First-principles data

## MgScNO (P4/mmm, no. 123)
LDA results
calculated minimum direct band gap: 0.699 eV